Computed values

Rb₂BaU₂S₇ in I4/mmm, no. 139 by r2SCAN+rVV10 -> mean Bader basin volume (Rb) 29.9 Å³, mean Bader basin volume (Ba) 28.1 Å³, mean Bader basin volume (U) 18.0 Å³, mean Bader basin volume (S) 32.9 Å³